Computed values

At the r²SCAN level, AlAuHf in #216 (T/K = 300) shows a heat-carrier mean free path (median) of 180 nm, a thermal-conductivity-weighted median phonon group velocity of 2.1 km s⁻¹ and a median lifetime of heat-carrying phonons of 73 ps.
According to r²SCAN, LiO3RbZn2 in #136 (T/K = 300) has a heat-carrier mean free path (median) of 27 nm, a thermal-conductivity-weighted median phonon group velocity of 2.4 km s⁻¹ and a median lifetime of heat-carrying phonons of 10 ps.
According to r2SCAN+rVV10, BaIn2Te4 in #125 (T/K = 300) has a heat-carrier mean free path (median) of 36 nm, a thermal-conductivity-weighted median phonon group velocity of 1.4 km s⁻¹ and a median lifetime of heat-carrying phonons of 23 ps.
At the r²SCAN level, tellurium trioxide in #62 (T/K = 300) shows a heat-carrier mean free path (median) of 75 nm, a thermal-conductivity-weighted median phonon group velocity of 4.8 km s⁻¹ and a median lifetime of heat-carrying phonons of 15 ps.
According to r2SCAN+rVV10, ordered SrSe0.25S0.75 in #12 (T/K = 300) has a heat-carrier mean free path (median) of 45 nm, a thermal-conductivity-weighted median phonon group velocity of 2.4 km s⁻¹ and a median lifetime of heat-carrying phonons of 17 ps.
According to r²SCAN, O6Sc2W in #136 (T/K = 300) has a heat-carrier mean free path (median) of 53 nm, a thermal-conductivity-weighted median phonon group velocity of 3.4 km s⁻¹ and a median lifetime of heat-carrying phonons of 12 ps.
According to r²SCAN, C2La2N4O in #15 (T/K = 300) has a heat-carrier mean free path (median) of 31 nm, a thermal-conductivity-weighted median phonon group velocity of 2.6 km s⁻¹ and a median lifetime of heat-carrying phonons of 11 ps.
At the r²SCAN level, NaO6ScSi2 in #15 (T/K = 600) shows a heat-carrier mean free path (median) of 3.3 nm, a thermal-conductivity-weighted median phonon group velocity of 3.5 km s⁻¹ and a median lifetime of heat-carrying phonons of 1.0 ps.
According to r²SCAN, Eu5O12Ru2 in #12 (T/K = 600) has a heat-carrier mean free path (median) of 28 nm, a thermal-conductivity-weighted median phonon group velocity of 2.7 km s⁻¹ and a median lifetime of heat-carrying phonons of 7.6 ps.
At the r2SCAN+U level, O4TaV in #13 (T/K = 600) shows a heat-carrier mean free path (median) of 25 nm, a thermal-conductivity-weighted median phonon group velocity of 3.0 km s⁻¹ and a median lifetime of heat-carrying phonons of 6.2 ps.
According to r²SCAN, chalcopyrite BeN2Sn (T/K = 600) has a heat-carrier mean free path (median) of 39 nm, a thermal-conductivity-weighted median phonon group velocity of 3.2 km s⁻¹ and a median lifetime of heat-carrying phonons of 11 ps.
According to r2SCAN+rVV10, Rb2SnAs2 in Ibam (at 300 K) has a heat-carrier mean free path (median) of 8.8 nm, a thermal-conductivity-weighted median phonon group velocity of 1.6 km s⁻¹ and a median lifetime of heat-carrying phonons of 5.0 ps.